Simulation summary

Au on Si's site next to interstitial vanadium (V, which isn't a vacancy) in diamond cubic Si [Fd-3m] (charge +2, spin 1, about C2v symmetry, nucleus: Si with 4 Si at 2.34 to 2.42 Å and 1 V at 2.47 Å, 2.47 Å from the atom with the most spin, mean of 2 alike) was studied in HSE06 hybrid DFT (remark: rough, as it's sensitive to the k-mesh; the isotropic part lacks core polarization), where its ²⁹Si A-tensor principal component of least magnitude equals 23.7 MHz, its ²⁹Si A-tensor principal component of second-largest magnitude equals 24.0 MHz and its largest-magnitude principal component of A(²⁹Si) equals 26.3 MHz.
A carbon-on-silicon antisite adjacent to a vanadium-on-silicon substitution in 4H-silicon carbide (4H polytype, charge 0, spin 1/2, on the quasi-cubic site of Si and the quasi-cubic site of Si, about C1 symmetry, nucleus: Si with 4 C at 1.87 to 1.89 Å, 3.06 Å from the atom with the most spin) was studied in HSE06 hybrid DFT (remark: the isotropic part lacks core polarization), where its ²⁹Si A-tensor principal component of least magnitude equals -33.3 MHz, its ²⁹Si A-tensor principal component of second-largest magnitude equals -33.9 MHz and its largest-magnitude principal component of A(²⁹Si) equals -40.0 MHz.
Within HSE06 hybrid DFT, Al on Si's site next to Si on N's site in β-Si3N4 [P63/m] (charge +1, spin 1/2, on the N site with 3 Si at a mean 1.73 Å, about C1 symmetry, nucleus: Si with 3 N at 1.71 to 1.73 Å and 1 Si at 2.21 Å, 2.21 Å from the atom with the most spin) (remark: this charge is never the stable one; the isotropic part lacks core polarization) is found to have a ²⁹Si A-tensor principal component of least magnitude of -18.6 MHz, a ²⁹Si A-tensor principal component of second-largest magnitude of -19.7 MHz and a largest-magnitude principal component of A(²⁹Si) of -32.9 MHz.